DFT results

According to r2SCAN, triclinic SrHf₇O₁₅ (strontium hafnium oxide) (No. 2) has a formation energy of -3.70 eV/atom.
At the r2SCAN0 level, trigonal Li₃ScF₆ (lithium scandium fluoride) (No. 165) shows a formation energy of -3.70 eV/atom.
At the r2SCAN+rVV10 level, monoclinic PtWSe₃ (platinum tungsten selenide) (No. 4) shows a formation energy of -0.32 eV/atom.
According to r2SCAN+rVV10, tetragonal Tl₈PbSnTe₆ (thallium lead tin telluride) (No. 87) has a formation energy of -0.36 eV/atom.
At the r2SCAN+rVV10 level, orthorhombic Zr₂PON (No. 62) shows a formation energy of -2.29 eV/atom.
According to r2SCAN, tetragonal Fe₄Co₄PtGa intermetallic (No. 123) has a formation energy of -0.21 eV/atom.
At the r2SCAN level, tetragonal Mn₂N (manganese nitride) (No. 141) shows a formation energy of -0.48 eV/atom.
At the r2SCAN+U level, Fe2O(O2)2 (I422) shows a formation energy of -0.94 eV/atom.
At the r2SCAN+rVV10 level, Mn2HfSe4 (P21/m) shows a formation energy of -1.19 eV/atom.
At the r2SCAN level, tetragonal ScTcO₄ (scandium technetium oxide) (No. 109) shows a formation energy of -2.49 eV/atom.
At the r2SCAN+U level, NiHf2O6 (P321) shows a formation energy of -2.76 eV/atom.
At the r2SCAN level, antiperovskite Mn3AgN (Pm-3m) shows a formation energy of -0.32 eV/atom.
According to r2SCAN+U, orthorhombic RbFeO₂ has a formation energy of -1.78 eV/atom.
According to r2SCAN, NaLi3Hg2O4 (C222) has a formation energy of -1.37 eV/atom.
According to r2SCAN, orthorhombic NaCdBi intermetallic (No. 62) has a formation energy of -0.34 eV/atom.
At the r2SCAN level, rhombohedral BaCr₂Te₄ (barium chromium telluride) (No. 166) shows a formation energy of -0.75 eV/atom.
According to r2SCAN, rhombohedral ScGaO (scandium gallium oxide) (No. 148) has a formation energy of -2.29 eV/atom.
According to r2SCAN, AgInCr4Se8 (F-43m) has a formation energy of -0.78 eV/atom.
According to r2SCAN+rVV10, monoclinic InGaSe (indium gallium selenide) (No. 11) has a formation energy of -0.43 eV/atom.
According to r2SCAN+U, orthorhombic Ni₃Fe₃O₈ (nickel iron oxide) (No. 74) has a formation energy of -1.44 eV/atom.
At the r2SCAN+U+rVV10 level, triclinic Bi₂CoO₅ (bismuth cobalt oxide) (No. 1) (NSP calculation) shows a formation energy of -1.26 eV/atom.
According to HSE06, monoclinic K₆PbMgSc₄S₁₂ (No. 10) has a formation energy of -1.61 eV/atom.
At the r2SCAN+U level, triclinic Cr₂Si₅O₁₂ (No. 2) shows a formation energy of -2.81 eV/atom.
At the r2SCAN level, trigonal Mn₃Co₂Ge₅ (manganese cobalt germanide) (No. 164) shows a formation energy of -0.10 eV/atom.
According to r2SCAN+rVV10, CuCoIn2Se5 (P1) has a formation energy of -0.48 eV/atom.
At the r2SCAN level, cubic IrIn₂ intermetallic (No. 225) shows a formation energy of -0.29 eV/atom.
According to r2SCAN, trigonal Ru₂Cu₃ intermetallic (No. 164) has a formation energy of 0.05 eV/atom.
At the r2SCAN level, Mg2FeRuO6 (R3) shows a formation energy of -1.99 eV/atom.
At the r2SCAN level, Y5Pt2Bi (Amm2) shows a formation energy of -0.82 eV/atom.
According to r2SCAN, Mg2MoCr3C2 (P63/mmc) has a formation energy of 0.09 eV/atom.
At the r2SCAN level, monoclinic Sc₃ZrN₄ (scandium zirconium nitride) (No. 13) shows a formation energy of -2.16 eV/atom.
According to r2SCAN+rVV10, ZrN2O5 (P-1) has a formation energy of -1.53 eV/atom.